DFT results

compound  symmetry  system  method  calculated band gap [eV]
GeO$_{4}$Si  Pmma  -  r²SCAN  4.80
Cd2SeTe  P3m1  -1.6% biaxial strain in the (0001) plane  HSE06  1.10
Sc6GaN7  R-3m  on the lattice of Sc6InN7  PBEsol  0.24
TaNbO5  Pmc21  -4.5% uniaxial strain along [100]  HSE06@PBE  3.81